Simulation summary

LDA run on Bi2Pb2S5 (P-3m1, #164), 2D form, 2-layer finished: computed band gap = 0.7 eV
HSE06 run on Ag8Au3, film, in (100) orientation,, ≈9-Å-thick layer, film plane {510} in the underlying cubic frame, outermost Ag exchanged for Pd finished: computed band gap = 0.0 eV
HSE06 run on AgHfZn, film, in (10-10) orientation,, about 13 Å thick, orientation given in the ordered crystal's axes, with gold in place of the outermost silver finished: computed band gap = 0.0 eV
HSE06 run on Hg3Pd4 (Immm, #71) finished: computed band gap = 0.0 eV